When Ag on In's site in free-standing monolayer InSe is calculated with dielectric-dependent range-separated hybrid r2SCAN (remark: a charge is only barely stable), the most stable charge with Fermi level in mid gap is 0.00 e, the highest stable charge is 1 e and the lowest stable charge is -2 e.

We ran dielectric-dependent range-separated hybrid r2SCAN on Ni_Pt point defect in suspended monolayer 1T-PtS$_2$ (remark: a charge is only barely stable) and found that its most stable charge with Fermi level in mid gap is 0.00 e, its highest stable charge is 1 e and its lowest stable charge is -1 e.